We ran rev-vdW-DF2 on solid Os2(C5Me5)2H4 (molecular crystal, SG P2/c, 2 f.u./primitive cell) and found that its mean bond length ⟨d(Os–C)⟩ is 2.203 angstrom, its mean bridged Os-Os distance is 2.465 angstrom, its shortest intermolecular d(C···H) is 2.61 angstrom, its shortest intermolecular hydrogen–hydrogen contact distance is 2.15 angstrom, its shortest intermolecular carbon–carbon contact distance is 3.45 angstrom and its shortest intermolecular d(Os···C) is 4.23 angstrom.